Calculated properties

| crystal | symmetry | system | method | remark | result |
|---|---|---|---|---|---|
| gas-phase reaction NiCp(allyl) → Ni(allyl) + Cp | - | - | r²SCAN-D4//PBE0-D3(BJ) | not checked against measurements | BDE at 298 K 408.0 kJ mol⁻¹ |
| isolated neutral V–Pb atom pair | - | lowest electronic state found, relative to the separate atoms | scalar-relativistic LDA | not checked against measurements | energy relative to the separated atoms at R = 0.3 Å 10459.1 eV; energy relative to the separated atoms at R = 0.35 Å 6973.3 eV; energy relative to the separated atoms at R = 0.4 Å 4763.3 eV; energy relative to the separated atoms at R = 0.45 Å 3366.3 eV; energy relative to the separated atoms at R = 0.5 Å 2449.3 eV; energy relative to the separated atoms at R = 0.6 Å 1353.6 eV |
| isolated Ru adatom at the B-type step (triangular microfacet) on Rh(111) | - | - | transition-state theory on r²SCAN+rVV10 with PBEsol's prefactor | this method missed its lab check on barriers; the adatom is metastable, as it's lower once it enters or rearranges the surface; the program warned about an electronic state; functionals disagree on its spin; the slab's magnetism may be an artefact | per-path rate constant for interlayer hopping down the step at 25 °C 17000 s⁻¹; per-path rate constant for interlayer hopping down the step at 100 °C 670000 s⁻¹; per-path rate constant for interlayer hopping down the step at 250 °C 4.5e+07 s⁻¹; per-path rate constant for interlayer hopping down the step at 400 °C 4.6e+08 s⁻¹ |
| In-Zn-O in the amorphous phase (In:Zn at. ratio 1:3) | - | Zn atom (neighbours O at 1.97, 2.02 and 2.07 Å; H at 1.66 Å; nearest metal Zn at 2.60 Å; 1.66 Å from the defect) at interstitial H (charge -1; as H on metal; nearest metals Zn at 1.7 Å, Zn at 1.7 Å, Zn at 2.9 Å, In at 2.9 Å and Zn at 3.1 Å) | LAK on r²SCAN geometries | such values missed their lab check; a learned potential made the glass; usually not the lowest form at this charge | C_Q(⁶⁷Zn) 16.6 MHz; quadrupole asymmetry parameter η 0.50 |
| SiH2(NMe2)2 adsorbed on bare Co(0001) | - | coverage 1.19 per nm², intact | r²SCAN+rVV10 | at best metastable, as a reacted form is lower in r2SCAN+rVV10 | energy cost of deforming the surface to its adsorbed geometry 0.17 eV; adsorbate distortion energy 1.75 eV; interaction energy of the deformed adsorbate and surface -4.70 eV; Ec^nl contribution to E_ads -0.77 eV |
| gaseous Hf(NH2)3 | - | name: triamidohafnium | ωB97X-D3(BJ) | - | zero-point energy EZP 1.964 eV |
| beta-silicon nitride | - | Re_Si defect, net spin 0 μB at charge -1 and 1 μB at charge -2, in a metastable form at charge -2 | HSE06 + one-dimensional multiphonon theory | one charge is never the lowest (negative U); the carrier changes its orbital on the way; from an extrapolated curve; such values missed their lab check badly, and real capture can be far faster | direct MPE electron capture cross section at 300 K (initial charge -1) 2.3e-17 cm²; direct MPE electron capture cross section at 150 K (initial charge -1) 3.9e-18 cm²; direct MPE electron capture cross section at 450 K (initial charge -1) 4.8e-17 cm²; electron trapping coefficient at 300 K via direct multiphonon emission, trap charge state -1 prior to capture 3.2e-10 cm³/s; activation energy of the electron capture cross-section near 300 K, charge state -1 0.05 eV |
| the aqueous equilibrium [Cu(H2O)6]²⁺ + CH4N2O ⇌ [Cu(CH4N2O)(H2O)5]²⁺ + H2O | - | ligand, in any protonation state: urea | ωB97M-V/C-PCM//B3LYP-D4 with no outer waters | the same calculation in ωB97M-V/SMD missed its lab check | binding constant expressed as log10 K at 25 °C 3.8 |
| 7 atomic layers of Ta-terminated rocksalt TaN(111) between CsCl-type RuAl(110) leads | - | listed from the bottom up, matched at 8:12:8 surface cells, strained by up to 3%, each crystal's close-packed rows turned from the last one's by 7° then 7° | r²SCAN | an idealized interface | interface distance d_int between TaN and the top RuAl 2.28 Å; shortest N–Al interatomic distance at the upper RuAl/TaN interface 3.64 Å; shortest N–Ru interatomic distance at the upper RuAl/TaN interface 3.41 Å; shortest Ta–Al interatomic distance at the upper RuAl/TaN interface 2.74 Å; shortest Ta–Ru interatomic distance at the upper RuAl/TaN interface 2.46 Å |
| Ge2 N2 Sr3 | P2_1/m, #11 | r2SCAN structure, axes b < a < c | r²SCAN + Boltzmann transport with a constant mean free path | not checked against measurements | transverse Lorentz-force magnetoresistance Δρ/ρ (mean over three axes, B × MFP = 100 T nm) 1.3 %; transverse Lorentz-force magnetoresistance Δρ/ρ (mean over three axes, B × MFP = 1000 T nm) 70 %; longitudinal orbital magnetoresistance Δρ/ρ at Bℓ = 100 T nm, averaged over three axes 1.1 %; longitudinal orbital magnetoresistance Δρ/ρ at Bℓ = 1000 T nm, averaged over three axes 53 % |
| amorphous mixed oxide of indium, gallium and zinc in the atomic proportions 1:4:1 | - | O atom (neighbours Ga at 1.80 Å (which has 4 O), Ga at 1.92 Å (6 O), Ga at 1.93 Å (5 O)), defect-free, quenched sample 2 | LAK ΔSCF on r²SCAN geometries | not checked against measurements; a learned potential made the glass | O 1s binding energy relative to the average for oxygen in the defect-free film -0.43 eV |
| Lu-doped brookite TiO2 (2 Lu on Ti sites and 1 oxygen vacancy per 16 f.u.) | - | lowest arrangement found, stress-free | GGA-PBEsol | the same calculation in r2SCAN+rVV10 missed its lab check; the rutile cell can't hold a distortion that may lower it; these methods wrongly put other TiO2 phases below rutile; the brookite cell's phonons weren't tested | relative energy (rutile = 0) -42.0 meV per formula unit |